DFT results

r2SCAN+U+rVV10 gives Cs2LiMnCl6 (C2/m, No. 12) a computed least direct gap of 0.65 eV.
r2SCAN+SOC gives tin ditelluride (I-42d, No. 122) a valence split off energy of 0.75 eV, a valence spin splitting of 11 meV, a valence spin splitting coefficient α of 0.38 eV Å and a conduction spin splitting of 13 meV.